1. adsorbed AlH2Cl on Al/Ir-terminated IrAl(110): rev-vdW-DF2 (remark: a bond is so stretched that an adsorbate may be little more than its pieces) change in zero-point vibrational energy (ZPVE) upon adsorption 0.05 eV, adsorbate net charge from Bader charge analysis 0.87 e, adsorption-induced work function shift Δφ for a surface area of 1.02 nm² per adsorbate -0.02 eV, highest unscaled harmonic adsorbate frequency ω_max 1940 cm^-1
2. Sc(MeCp)3 adsorbed on Al/Sc-terminated Al3Sc(111): rev-vdW-DF2 change in zero-point vibrational energy (ZPVE) upon adsorption 0 eV, adsorbate net charge from Bader charge analysis -0.21 e, adsorption-induced work function shift Δφ for a surface area of 2.03 nm² per adsorbate -1.13 eV, highest unscaled harmonic adsorbate frequency ω_max 3157 cm^-1
3. adsorbed CH3CCH on the Ru/Si-terminated (110) surface of CsCl-type RuSi: rev-vdW-DF2 change in zero-point vibrational energy (ZPVE) upon adsorption 0.07 eV, adsorbate net charge from Bader charge analysis -0.92 e, adsorption-induced work function shift Δφ for a surface area of 0.97 nm² per adsorbate -0.49 eV, highest unscaled harmonic adsorbate frequency ω_max 3003 cm^-1
4. Zn(ads) on Mo(110): rev-vdW-DF2 change in zero-point vibrational energy (ZPVE) upon adsorption 0.02 eV, adsorbate net charge from Bader charge analysis -0.06 e, adsorption-induced work function shift Δφ for a surface area of 1.12 nm² per adsorbate -0.18 eV, highest unscaled harmonic adsorbate frequency ω_max 153 cm^-1
5. H2 adspecies on the Si termination of TaSi2(10-12): rev-vdW-DF2 change in zero-point vibrational energy (ZPVE) upon adsorption 0.03 eV, adsorbate net charge from Bader charge analysis -0.01 e, adsorption-induced work function shift Δφ for a surface area of 1.53 nm² per adsorbate 0.00 eV, highest unscaled harmonic adsorbate frequency ω_max 4264 cm^-1
6. Al(CH3)I2 adsorbed on Al-terminated γ-TiAl(110): rev-vdW-DF2 (remark: some starts fell apart, so it may be short-lived) change in zero-point vibrational energy (ZPVE) upon adsorption 0 eV, adsorbate net charge from Bader charge analysis -1.03 e, adsorption-induced work function shift Δφ for a surface area of 1.37 nm² per adsorbate 0.47 eV, highest unscaled harmonic adsorbate frequency ω_max 3019 cm^-1
7. SiH3OCH(CH3)2 adsorbed on the Si-terminated C54 TiSi2(111) surface: rev-vdW-DF2 change in zero-point vibrational energy (ZPVE) upon adsorption 0.01 eV, adsorbate net charge from Bader charge analysis -0.14 e, adsorption-induced work function shift Δφ for a surface area of 1.36 nm² per adsorbate -0.18 eV, highest unscaled harmonic adsorbate frequency ω_max 3018 cm^-1
8. cyclo-CH2CH2CH2CHCH adsorbed on the Al/Ni-terminated NiAl(110) surface: rev-vdW-DF2 change in zero-point vibrational energy (ZPVE) upon adsorption 0.01 eV, adsorbate net charge from Bader charge analysis -0.04 e, adsorption-induced work function shift Δφ for a surface area of 0.94 nm² per adsorbate -0.62 eV, highest unscaled harmonic adsorbate frequency ω_max 3087 cm^-1
9. adsorbed HfCl4 on Hf/N-terminated HfN(100): rev-vdW-DF2 (remark: the program warned about an electronic state) change in zero-point vibrational energy (ZPVE) upon adsorption 0.03 eV, adsorbate net charge from Bader charge analysis -0.95 e, adsorption-induced work function shift Δφ for a surface area of 1.03 nm² per adsorbate 0.70 eV, highest unscaled harmonic adsorbate frequency ω_max 286 cm^-1
10. CH3N(CH3)CHCH2 on the Ni/Si-terminated NiSi(010) surface (b < a < c setting): rev-vdW-DF2 change in zero-point vibrational energy (ZPVE) upon adsorption 0.06 eV, adsorbate net charge from Bader charge analysis -1.12 e, adsorption-induced work function shift Δφ for a surface area of 1.16 nm² per adsorbate -0.91 eV, highest unscaled harmonic adsorbate frequency ω_max 3036 cm^-1
11. Al(acac)(CH3)2* on Ni(111), acac: acetylacetonate: rev-vdW-DF2 (remark: some starts fell apart, so it may be short-lived) change in zero-point vibrational energy (ZPVE) upon adsorption -0.05 eV, adsorbate net charge from Bader charge analysis -0.61 e, adsorption-induced work function shift Δφ for a surface area of 1.32 nm² per adsorbate -0.62 eV, highest unscaled harmonic adsorbate frequency ω_max 3025 cm^-1
12. SiI3CH2CHCH2 on Si-terminated RhSi(011) in the MnP structure, indexed with b < a < c: rev-vdW-DF2 change in zero-point vibrational energy (ZPVE) upon adsorption 0.02 eV, adsorbate net charge from Bader charge analysis -1.08 e, adsorption-induced work function shift Δφ for a surface area of 1.58 nm² per adsorbate -0.33 eV, highest unscaled harmonic adsorbate frequency ω_max 2961 cm^-1
13. Al(dmap)(CH3)2 adsorbed on Al-terminated θ-CuAl2(001), dmap: 1-dimethylamino-2-propoxide: rev-vdW-DF2 change in zero-point vibrational energy (ZPVE) upon adsorption 0.02 eV, adsorbate net charge from Bader charge analysis -0.60 e, adsorption-induced work function shift Δφ for a surface area of 1.83 nm² per adsorbate -0.69 eV, highest unscaled harmonic adsorbate frequency ω_max 3057 cm^-1
14. surface-bound I2 on (10-11)-oriented hexagonal MoSi2 with silicon termination: rev-vdW-DF2 (remark: some starts fell apart, so it may be short-lived) change in zero-point vibrational energy (ZPVE) upon adsorption 0.01 eV, adsorbate net charge from Bader charge analysis -0.35 e, adsorption-induced work function shift Δφ for a surface area of 1.07 nm² per adsorbate 0.74 eV, highest unscaled harmonic adsorbate frequency ω_max 125 cm^-1
15. iPr-dad adsorbed on Si-terminated CoSi2(111), iPr-dad: 1,4-diisopropyl-1,4-diazabutadiene: rev-vdW-DF2 change in zero-point vibrational energy (ZPVE) upon adsorption 0.08 eV, adsorbate net charge from Bader charge analysis -1.28 e, adsorption-induced work function shift Δφ for a surface area of 1.49 nm² per adsorbate -0.97 eV, highest unscaled harmonic adsorbate frequency ω_max 3067 cm^-1
16. AlH(N(CH3)2)2 adsorbed on Al/Co-terminated CoAl(110): rev-vdW-DF2 (remark: some starts fell apart, so it may be short-lived) change in zero-point vibrational energy (ZPVE) upon adsorption 0.05 eV, adsorbate net charge from Bader charge analysis -0.02 e, adsorption-induced work function shift Δφ for a surface area of 0.91 nm² per adsorbate -1.22 eV, highest unscaled harmonic adsorbate frequency ω_max 2994 cm^-1